Computed values

With GGA-PBEsol, we obtain for Hf<sub>4</sub>ZnSn in C2/m (-3% (001) biaxial strain) a unit-cell edge length a of 10.31 angstrom, a unit-cell parameter b of 3.537 angstrom, a c lattice constant of 6.850 angstrom, a volumetric mass density of 12.58 g/cc, a mean nearest-neighbor separation of 2.884 angstrom and a shortest Sn–neighbor distance in the first coordination shell of 2.982 angstrom.